PBEsol ΔSCF on r2SCAN+rVV10 geometries gives a surface In atom (bonded to 3 P, and to O of the adsorbate; 0.5 Å below the adsorbate-free surface's top heavy atom) beside intact adsorbed H2O on clean InP(110) slab (θ = 0.68 nm⁻²) (remark: its lab check passed, but had no case like this) an E$_{B}$(In 3d5/2) − E$_{B}$(substrate In 3d5/2) of 0.13 eV.

HSE06 ΔSCF on r2SCAN+rVV10 geometries predicts that a surface In atom (bonded to 3 As, and to 2 F of the adsorbate; 2.4 Å below the adsorbate-free surface's top heavy atom) beside reacted ClF3 (split into Cl (on As and In), F (on Ga), F (on In) and F (on Ga and In)) on clean In$_{0.5}$Ga$_{0.5}$As(110) slab (θ = 0.69 nm⁻²) (remark: its lab check passed, but had no case like this; the alloy is an ordered stand-in; other products may be lower) has an E$_{B}$(In 3d5/2) − E$_{B}$(substrate In 3d5/2) of 0.25 eV.

r2SCAN ΔSCF on r2SCAN+rVV10 geometries gives an In atom (in C2H6In; bonded to 2 C, and to 2 O of the surface) of the adsorbed product of the step O-H* + InMe3 → O-InMe2* + CH4 on hydroxylated monoclinic HfO2(-111), with 2.3 terminal OH and 2.3 bridging OH per nm² (coverage 0.76 per nm²) (remark: not checked against measurements; the product may have lower forms) an In 3d5/2 chemical shift with respect to In bonded to 3 C in trimethylindium (TMI) vapor of -0.91 eV, an initial-state In 3d5/2 binding-energy shift with respect to In bonded to 3 C in the gas-phase InMe3 molecule of 0.18 eV and an indium 3d5/2 core-level shift, final-state component, relative to In bonded to 3 C in gaseous trimethylindium (TMIn) of -1.09 eV.

PBEsol ΔSCF on r2SCAN+rVV10 geometries predicts that a surface In atom (bonded to 5 O, and to Cl of the adsorbate; 0.9 Å below the adsorbate-free surface's top heavy atom) beside intact adsorbed HfCl4 on clean (111) facet of bixbyite-structured In$_{2}$O$_{3}$ (θ = 0.56 nm⁻²) (remark: its lab check passed, but had no case like this; partly dissociated, with a bond stretched by over 18%; at best metastable, as a reacted form is lower) has an E$_{B}$(In 3d5/2) − E$_{B}$(substrate In 3d5/2) of 0.20 eV.

PBEsol ΔSCF on r2SCAN+rVV10 geometries predicts that an In atom (bonded to 3 C, and to O of the surface) of intact adsorbed InMe3 on AlN(10-10), with one OH on each top Al and one H on each top N (coverage 1.08 per nm²) (remark: not checked against measurements; the surface is metastable, as it has a lower form) has an In 3d5/2 chemical shift with respect to In bonded to 3 C in trimethylindium (TMI) vapor of -1.98 eV.